DFT results

When copper substituting for gallium together with added hydrogen near the amorphous SiO<sub>2</sub>/amorphous InGaZnO<sub>4</sub> interface (at a depth of 2.8 Å in amorphous InGaZnO<sub>4</sub> from interface 1) is calculated with r2SCAN (remark: one site in one model; not checked against measurements), the H binding energy relative to interstitial H 6.0 Å into a-InGaZnO<sub>4</sub>, positive if bound, E<sub>F</sub> at the VBM of a-InGaZnO<sub>4</sub> is 0.00 eV.